Calculated properties

Within HSEsol, SbAs3O9 (P21/c) is found to have a net magnetic moment μ of 0.00 Bohr magnetons per atom.
Within DFT-r2SCAN, Sm3TaN4 (C2/c) is found to have a formation energy of -1.60 eV per atom.
the KGaAs2O7 (1-20) surface (P-1) was studied in DFT-r2SCAN, where its γ_surf equals 0.66 J m-2.
Within DFT-HSE06, Li7AsO2 (Fd-3m) is found to have a calculated band gap E_g of 3.13 eV.
Within DFT-r2SCAN, the (311) surface of W3Ru3C (Fd-3m) is found to have a γ_surf of 2.73 J m-2.
Within r2SCAN+rVV10, Li3AsSe4 (I-42m) is found to have a theoretical density of 3.64 g cm⁻³, a formation energy with respect to competing phases of 35 meV per atom and an E_coh of 3.16 eV per atom.
Within DFT-r2SCAN, Sc6Ta3C8Br (P63/mmc) is found to have a theoretical density of 7.09 g cm⁻³, a formation energy with respect to competing phases of 36 meV per atom, an E_coh of 7.00 eV per atom and a DOS at the Fermi level of 0.09 per eV per atom.
Within r2SCAN+rVV10, the Hg2Cd3SeS4 (001) surface (I-4m2) is found to have a γ_surf of 0.28 J m-2.
KNaSb2F10 (P1) was studied in DFT-HSE06, where its calculated direct band gap equals 4.28 eV and its calculated E_g^SOC equals 4.19 eV.
Within DFT-r2SCAN, LiHf2Ti4C3S6 (C2/m) is found to have a bulk modulus of 65 GPa.
Within DFT-r2SCAN, the AgCu4I5 (120) surface (I-4) is found to have a γ_surf of 0.12 J m-2.
Within DFT-r2SCAN, LiTlHgZnS4 (I-4) is found to have a hydrogenic donor ionization energy E_D of 13.8 meV, an effective donor Bohr radius a_D of 38.8 Å and a total (electronic + ionic) dielectric constant ε_0 for screening of a point charge of 13.5.